Q: What does HSE06 on r2SCAN geometries give for a Ga atom (bonded to 4 O; 3.43 Å from the defect) at interstitial H (charge -1; as a hydroxyl; nearest metals Ga at 2.3 Å, Zn at 2.6 Å, Ga at 2.6 Å, In at 2.8 Å and Zn at 2.9 Å) in a-InGaZnO (In:Ga:Zn = 1:4:1) (remark: such values missed their lab check; a learned potential made the glass; metals trap two of the electrons, and in HSE06 such forms are almost never as stable as charge +1; includes a lasting rearrangement of the glass)?
A: The ⁷¹Ga QCC (C_Q) is -13.7 MHz.

Q: What does LAK on r2SCAN geometries give for a Ga atom (bonded to 4 O; to 5 O without the defect; 2.36 Å from the defect) at an O vacancy with one H 2.9 Å away (charge -1; as H on metal; the missing O was bonded to 4 Ga; the metals nearest to the vacant site are Ga at 1.4 Å, Ga at 1.5 Å, Ga at 2.4 Å, Ga at 3.5 Å and Ga at 3.8 Å) in amorphous ternary oxide containing indium and gallium in a mole ratio of 1 to 5 (remark: such values missed their lab check; a learned potential made the glass; metals trap two of the electrons, and in HSE06 such forms are almost never as stable as charge +1)?
A: The ⁷¹Ga QCC (C_Q) is -15.8 MHz.

Q: What does r2SCAN with semicore states give for a Ga atom (bonded to 4 O at 1.79 to 1.88 Å) (the lower in coupling of 2 such) in amorphous Ga-Zn oxide (Ga:Zn = 2:1) (defect-free, quenched sample 4) (remark: such values missed their lab check; a learned potential made the glass)?
A: The ⁷¹Ga QCC (C_Q) is -21.9 MHz.

Q: What does LAK on r2SCAN geometries give for a Ga atom (bonded to 5 O at 1.86 to 2.04 Å) (the lower in coupling of 2 such) in amorphous Ga-Zn oxide (Ga:Zn = 5:1) (defect-free, quenched sample 8) (remark: such values missed their lab check; a learned potential made the glass; the sign means little, as η is near 1)?
A: The ⁷¹Ga QCC (C_Q) is -16.2 MHz.